When a (001)-oriented Sr5Sn2 surface (space group C2/c, #15) (8.4 Å thick film) is calculated with PBEsol, the workfunction is 3.0 eV. We ran HSE06 on a (100)-oriented ZrNi5B2 surface (space group Immm, #71) (6.7 Å thick film) and found that its workfunction is 4.3 eV. We ran r2SCAN+SOC on a (11-20)-oriented Zr3NbC2N2 surface (space group R-3m, #166) (6.4 Å thick film) and found that its workfunction is 3.2 eV. We ran r2SCAN+D3(BJ)-ATM on a (010)-oriented TiAg2Cu3Al4 surface (space group Cm, #8) (6.2 Å thick film) and found that its workfunction is 4.3 eV.